Calculated properties

Calculations on Li substituting for Pd (4-fold site) in ScPd7Ga2 [I4/mmm] (14.3% Li) with LDA yield a density of states within about 0.4 eV of the Fermi level of 0.339 states/eV per atom.